Simulation summary

[DFT-LDA] anatase TiO2 supercell of 8 formula units with 1 Dy and 1 Ta substituting for Ti, lowest-energy configuration found, relaxed at zero stress, space group Cm, ideal anatase axes a ≤ b, single domain, clamped, 0 K (remark: the same calculation in r2SCAN+rVV10 missed its lab check; functionals disagree on whether it's polar; the cell is polar, so this may be a frozen ferroelectric's response): ΔD/(ε_0 ΔE) along b between E = ±1 MV/cm = 78.3, induced polarisation along the b axis at 1 MV/cm = 6.84 μC/cm², energy storage density at 1 MV/cm along b = 2.89 J/cm³